Simulation summary

We ran PBEsol at r2SCAN's lattice on Si on As's site in zinc-blende GaAs (F-43m) (charge -1, Td symmetry) and found that its mean distance from Si to 4 Ga neighbours (for the defect's Si, 64-site cell, one k-point) is 2.372 Å.